compound, symmetry, system, functional, remark, result, measured
A15 Fe, -, "(001)-oriented surface, 9.4 Å thin film", PBEsol, -, surface energy σ 2.9 J/m², Fe (Im-3m): mean surface energy = 2.17 J/m²
BaRh2Zn2, I4/mmm, "(100) surface, 4.5 Å film", vdW-DF3-opt2, doubtful: it includes the strain energy of another functional's geometry, surface energy σ 1.0 J/m², -
Hf2TiS4Se2, "C2/m, no. 12", -, rev-vdW-DF2, -, calculated E_gap 0.2 eV, -
Y5Pd4In, P4/mmm, "(101) surface, 13.7 Å film", rMS-RPBEl, doubtful: it includes the strain energy of another functional's geometry, surface energy σ 1.3 J/m², -
Rb2KMnF6, "I4/m, no. 87", "neutral vacancy on the F sublattice (4-fold site), 30-atom simulation cell", HSE06, doubtful, calculated largest eigenvalue gap in the neighborhood of the Fermi level 2.193 eV, -
Mg2CdSn3O6, P1, "S substituting for O (site 2 of 3), 1 in 12", r2SCAN+D3(BJ), -, lattice parameter a 5.494 angstrom; b-axis length 5.475 angstrom; unit cell dimension c 7.970 angstrom; average nearest-neighbor distance at the 4-coordinate dopant site 2.465 angstrom; volume change per atom 1.916 %, -
CaLa2Ir, R-3m, "(11-20) surface, 4.1 Å film", HSE06, -, workfunction 2.8 eV, -
Mg5PbGe6O18, "P1, no. 1", middle pair, r2SCAN, doubtful: the reference from which the result counts may be unsound, pairwise interaction energy ΔE_int (positive = repulsive) -1.338 eV, -
NaLiMnBr4, I-4, -, HSE06, -, C33 9.37 GPa; C44 4.52 GPa; maximum local spin moment 4.569 μ_B; Voigt-Reuss-Hill Poisson ratio ν_VRH 0.342; isotropic aggregate VP 2.054 km s⁻¹; polycrystalline transverse sound velocity 1.008 km s⁻¹, -
Y6AsPSb4, "Cmmm, no. 65", -, r2SCAN, -, atomic volume 28 A^3/atom, -
RuRhNi2, "I-4m2, no. 119", "(100)-oriented surface, 5.4 Å thin film", PBEsol, -, density of electronic states g(E) within roughly 0.2 eV on either side of the Fermi level 1.730 states/eV per atom, -
Ag5Zn2Ga4, "C2/m, no. 12", -, BEEF-vdW, -, density of electronic states g(E) within roughly 0.4 eV on either side of the Fermi level 0.294 states/eV per atom, -
KZnP, "P6_3/mmc, no. 194", "(11-20)-oriented surface, 8.1 Å thin film", LDA, -, calculated minimum vertical band gap 1.371 eV, -
CsKCd2P2, "P-3m1, no. 164", "neutral Cs on the K site, 24-atom simulation cell", r2SCAN, -, average nearest-neighbor outward relaxation at the defect site 0.068 angstrom; maximum host-atom displacement 0.102 angstrom, -
ZrSe2I2, C2/m, "sheet, 4 layers", HSE03+SOC, -, EA 4.3 eV, -
AuCuSn3, "P-1, no. 2", -, MVS, -, density of electronic states g(E) within roughly 0.2 eV on either side of the Fermi level 0.405 states/eV per atom, -
TaGaOCl4, "C2, no. 5", "sheet, 3 ML", PBEsol, -, CBM effective mass 0.66 m_e, -
Ti2Ta3Ge3, "P6_3/mcm, no. 193", "neutral Ti on the Ta site, 32-atom simulation cell", mBEEF, "doubtful: the cells may differ in a second way, such as a distortion that only some of them made, so their differences needn't come from the stated change", density of electronic states g(E) within roughly 0.4 eV on either side of the Fermi level 0.658 states/eV per atom, -
SrPdGa4, "Cmcm, no. 63", -, HSE12s, -, atomic volume 20 A^3/atom, -
TiAg2, "P6/mmm, no. 191", "(10-11)-oriented surface, 11.1 Å thin film", HSE06, -, workfunction 4.2 eV, -
Ti4IrCo, "P4/mmm, no. 123", "(110)-oriented surface, 8.5 Å thin film", PBEsol, -, workfunction 4.1 eV, -
Ga2AlAsSb2, Cm, "Mg substituting for Al, 1 in 6", PBEsol, -, calculated energy of the lowest unoccupied state relative to the highest occupied state 0.000 eV, -
Ni, -, "Hf on a lattice site, 1 in every 27 substituted", LDA, doubtful: it includes the strain energy of another functional's geometry, substitution energy -1.5 eV, -
TiFe2Co5, I4/mmm, "(100) surface, 7.7 Å film", EAM (force field), -, surface energy σ 1.9 J/m², -